Calculated properties

Formula & System & Theory & Remark & Segregation energy at the most favourable site relative to the corresponding bulk TiSi$_{2}$ site, negative if bound [eV] \\
\hline
W substituting for Si at the (011) twin boundary in C54 TiSi$_{2}$ & 0.88 nm⁻² solute, setting a < b < c & RPBE & not checked against measurements & -0.32 \\